DFT results

- t-ZrO2:Sc (P42/nmc) with 6.25% Sc on the cation sublattice and 1.56% charge-compensating V_O on the O sublattice, on a (001) polar-phase template at 0% epitaxial strain, in its own energetically favored orientation, one Zr30Sc2O63 quasirandom configuration: HSE06 on r2SCAN+rVV10 geometries (remark: not checked against measurements) computed energy band gap (counting any defect levels) 5.49 eV
- adsorbed CCHN on Al/Ni-terminated NiAl(110): rev-vdW-DF2 nearest surface Ni distance from adsorbate C 1.91 Å, nearest surface Al distance from adsorbate C 1.97 Å, nearest surface Al distance from adsorbate N 1.93 Å, nearest surface Ni distance from adsorbate N 2.03 Å, r(C–C) within the adsorbate 1.42 Å, C–H bond distance in the adsorbate 1.10 Å
- wurtzite CoO(0001) with 5.7 bridging OH per nm² (a model of cobalt's native oxide), bis(ethylcyclopentadienyl)ruthenium adsorbed on a full inhibitor layer of aniline (bound by aniline + OH* → C6H6N* + H2O; 3.6 per nm²), less one molecule per cell,, 1.40 nm² cell, gas at 10 Pa: transition-state theory on optB88-vdW//r2SCAN+rVV10 (remark: not checked against measurements; the reference layer relaxed to a lower form; this method nearly closes the oxide's gap; with estimated vibrations) common logarithm of the fraction of sites occupied by the intact molecule at equilibrium at 250 °C, disregarding reactions -2.0
- a free-standing (011) film of 8 cation layers cut from polar orthorhombic (Pca21) ZrO2, polar axis c, with 1 HCl taken up on each face per 38 Å² cell: r2SCAN+rVV10 (remark: the same calculation in HSE06 missed its lab check; it may have no barrier to the lower form; sensitive to the arrangement of H; only metastable; the k-mesh can miss a band edge) IE from the bulk valence band edge (P⁺ face) 7.35 eV, bulk-referenced IP on the negative side of the polarization 9.18 eV
- amorphous Ga-Zn oxide (Ga:Zn = 1:5), Zn atom (bonded to 4 O; 3.94 Å from the defect) at interstitial H (charge -1; as H on metal; nearest metals Zn at 1.6 Å, Zn at 1.7 Å, Zn at 2.2 Å, Zn at 2.8 Å and Zn at 3.2 Å): HSE06 on r2SCAN geometries (remark: such values missed their lab check; a learned potential made the glass; usually not the lowest form at this charge; includes a lasting rearrangement of the glass) zinc-67 quadrupolar coupling C_Q 13.8 MHz
- hexagonal B2Ti: GGA-PBEsol lattice parameter along the a axis 3.017 Å, unit cell dimension c 3.185 Å; vs experiment: a = 3.03, c = 3.23 Å (AlB2 type)
- amorphous phase of In-Ga-Zn-O with 3:1:2 cation stoichiometry, Ga atom (bonded to 4 O; 2.29 Å from the defect) at an O vacancy (charge +2; the missing O was bonded to 1 In, 2 Ga and 1 Zn; nearest metals Zn at 2.0 Å, In at 2.1 Å, Ga at 2.2 Å, Ga at 2.3 Å and In at 3.7 Å): HSE06 on r2SCAN geometries (remark: such values missed their lab check; a learned potential made the glass; includes a lasting rearrangement of the glass) ⁷¹Ga quadrupole coupling constant (C_Q) 30.7 MHz
- a-Al2O3 (7.2 F/nm²), surface Al atom (bonded to F and 4 O, and to F of the adsorbate; 1.7 Å below the adsorbate-free surface's top heavy atom) beside intact adsorbed HF, surface coverage 0.90 nm⁻²: r2SCAN+rVV10 (remark: one small patch, and a learned potential made the glass; the surface is metastable, as it has a lower form; at best metastable, as a reacted form is lower; a bond of the surface opens) bond distance R(Al–F) 1.81 Å, shortest Al–O bond length 1.83 Å, maximum bond distance r_max(Al–O) 2.17 Å, bond length between surface Al and adsorbate F 1.91 Å
- two-atom system of uncharged P and Ag in free space, lowest unrestricted SCF solution located: scalar-relativistic MP2 (remark: unlike r2SCAN's) twice the total spin projection (2S_z) at 0.8 Å 0.00
- hexagonal AlLuPd (#189), J ∥ [-12-10] on (10-11), single crystal, Fuchs-Sondheimer-type diffuse surfaces with p = 0: PBEsol + a Boltzmann size-effect model (remark: not checked against measurements; its bulk resistivity comes from a calculation that missed its lab check; the lattice has imaginary phonons at 295 K in one or more functionals) resistivity at 295 K for a film thickness of 5 nm 54.7 μΩ-cm, resistivity at 295 K for a film thickness of 10 nm 46.7 μΩ-cm, resistivity at 295 K for a film thickness of 20 nm 42.6 μΩ-cm
- single oxygen vacancy near the interface between (100)-oriented orthorhombic Hf0.5Zr0.5O2 and the amorphous SiO2 beneath it, 1.9 Å from interface 1 in a-SiO2, coordinated by 2 Si: HSE (remark: one site in one model; the defect moves or rebonds away from this site; a nearby site is lower; a lower state of another sort isn't counted; not converged with the cell's size; this method missed its lab check; includes rebonding) mass-weighted displacement ΔQ between charge states +2 and 0 28.3 amu^½ Å
- SiO2(101) (α-cristobalite, 4.9 single SiOH/nm²), bis(ethylcyclopentadienyl)ruthenium adsorbed on a full inhibitor layer of (dimethylamino)trimethylsilane (bound by SiMe3(NMe2) + H* → SiC3H9* + C2H7N; 2.5 per nm²), simulation cell cross-section 1.63 nm²: transition-state theory on r2SCAN+rVV10 (remark: not checked against measurements; with estimated vibrations) log10[k_des,mol (s⁻¹)] at 150 °C 12.0
- oxygen vacancy near the interface of silicon (001) with Si4O5N2, 1.3 Å from interface 2 in a-Si4O5N2, coordinated by 2 Si: HSE (remark: one site in one model; one charge is only metastable; this method missed its lab check; includes rebonding) mass-weighted displacement ΔQ between charge states +2 and 0 9.0 amu^½ Å
- L12 Al3Sc, Mg on the Al site: r²SCAN (remark: not checked against measurements) relaxation volume 6.0 Å^3, minimum dE_f/dε over defect orientations for biaxial tensile strain in the (001) plane -58 meV/%, maximum dE_f/dε over defect orientations for biaxial tensile strain in the (001) plane -55 meV/%, dE_f/dε for uniaxial stress ∥ [100] (ε > 0 in tension, min. over orientations) -24 meV/%, strain sensitivity of the defect formation energy under [100] uniaxial tensile stress, signed maximum over orientations -21 meV/%
- layered hexagonal (held flat) GaN with Be on 4.17% of the cation sites and O on 4.17% of the anion sites, stress-free, one quasi-random Ga46Be2N46O2 cell: DFT-LDA (remark: not checked against measurements) unit-cell edge length a 3.256 Å, c-axis length 4.703 Å
- two-atom system of uncharged Cl and Y in free space, pair energy minus the sum of the isolated-atom energies, lowest state found: scalar-relativistic ωB97M-V (remark: not checked against measurements) interaction energy at a separation of 1.1 Å 83.69 eV, interaction energy at a separation of 1.2 Å 56.50 eV, interaction energy at a separation of 1.3 Å 37.55 eV, interaction energy at a separation of 1.4 Å 23.90 eV, interaction energy at a separation of 1.5 Å 14.50 eV, interaction energy at a separation of 1.6 Å 7.912 eV
- gaseous Co(PF3)2, name: bis(trifluorophosphine)cobalt: PBE0-D3(BJ)//ωB97X-D3(BJ) (remark: not checked against measurements; the double hybrid and the other functionals disagree) ionisation energy (vertical) 7.39 eV, adiabatic ionization energy (AIE) 6.49 eV, EA_v 0.82 eV
- hafnon (HfO4Si), interstitial H atom, most stable geometry for each charge state: HSE (remark: not checked against measurements) relaxation volume in charge state +1 with the Fermi level at the valence band maximum 1.9 Å^3, ΔV_rel (q = +1, EF = EC) 5.8 Å^3, biaxial strain coefficient of the formation energy ((001) plane, tensile strain positive) in charge state +1, Fermi energy at the valence-band maximum -38 meV/%, minimum ∂E_form/∂ε over orientations, uniaxial tension along [100] with lateral relaxation, charge state +1, Fermi level at Ev -51 meV/%, max ∂E_form/∂ε for [100] uniaxial stress, tension positive, maximum taken over orientations, charge state q = +1, εF = VBM 15 meV/%
- gaseous WF5(SMe), name: pentafluoro(methanethiolato)tungsten: ωB97X-D3(BJ) largest F–W–S bond angle 175 °
- Si-doped antipolar orthorhombic Pbca Hf0.5Zr0.5O2 with 6.25% of the cation sites occupied by Si, on a (001) polar-phase template at 0% epitaxial strain, in its own energetically favored orientation, one Hf15Zr15Si2O64 quasirandom configuration: r2SCAN+rVV10 (remark: not checked against measurements) pseudocubic lattice parameter, shortest axis 5.023 Å, middle pseudocubic lattice parameter 5.045 Å, max(apc, bpc, cpc) 5.294 Å
- gaseous HN3, name: hydrazoic acid: B2GP-PLYP-D3(BJ)//ωB97X-D3(BJ) (remark: not checked against measurements; the ion is at best metastable) negative-ion vertical detachment energy 1.10 eV
- third transition state in the aqueous cleavage of the Si-F bond of SiF3-F by NH3, 3 further explicit waters, etchant at 1 mol/L, associative path; at this point: Si-N forms: B3LYP-D4/C-PCM interatomic distance r(Si-F) for the bond to the departing group 1.634 Å, imaginary frequency magnitude 86 cm^-1, length of the forming Si–N bond 3.369 Å, attack angle relative to the bond to the leaving group 75 °
- surface reaction CH3OH* + F* ⟶ CH3O* + HF* on the Mo(110) slab: non-spin-polarized r2SCAN+rVV10//rev-vdW-DF2 in VASP (remark: the same calculation in rev-vdW-DF2 missed its lab check; these minima needn't be the lowest) ETS − E_min, with min the local minimum just before the transition state 0.632 eV, barrier of the reverse reaction from the nearest minimum on the product side of the transition state 0.298 eV
- polar orthorhombic (Pca21) ZrO2 with Ce on 6.25% of the cation sites, (111) film at +2% biaxial strain, one quasi-random Zr30Ce2O64 cell, uniform polarization reversal with oxygen crossing the cation planes, through Pbcm: HSE06 on r2SCAN+rVV10 geometries (remark: not checked against measurements) transition-state energy for polarization switching, relative to the initial polar state 178.1 meV per formula unit